Calculated properties

formula & case & theory & remark & result \\
\hline
Si/Ti-terminated (131) surface of C54-type TiSi$_2$ containing one Ge-on-Ti point defect 0.6 Å deep & lattice parameters a < b < c, Ge moves off the lattice site on relaxation & RPBE on rescaled rev-vdW-DF2 geometries & the same calculation in rev-vdW-DF2 missed its lab check on pure metals & ΔE$_{sub}$ (Ge from Ge(s), Ti to Ti(s)) 2.58 eV; segregation energy relative to the equivalent site 4.6 Å below the surface (negative if this site is favored) -1.26 eV \\
Hf substituting for one Al atom in the outermost atomic layer of Al-terminated NiAl(100) & - & rev-vdW-DF2 & this method missed its lab check on pure metals; the clean slab may be magnetic & ΔE$_{sub}$ (Hf from Hf(s), Al to Al(s)) 0.25 eV \\
single Hf_N substitution in the top atomic plane of the N-terminated (10$\bar{1}$1) surface of ε-TaN & Hf moves off-site on relaxation & RPBE on rescaled rev-vdW-DF2 geometries & the same calculation in rev-vdW-DF2 missed its lab check on pure metals & ΔE$_{sub}$ for Hf replacing N, bulk Hf and gas-phase NH$_3$ − 3/2 H$_2$ references 2.59 eV \\